Computed values

## boron nitride [F-43m], B_N defect, charge +3, spin 1/2, about C1 symmetry, nucleus: B with 4 N at 1.54 to 1.55 Å, 3.53 Å from the atom with the most spin
HSE06 hybrid DFT results
remark: this charge is never the stable one; in a test radical the isotropic part was over 25% off the all-electron value
¹¹B Fermi contact term A_iso: 16.8 MHz
b(¹¹B) (A∥ = a + 2b): 4.09 MHz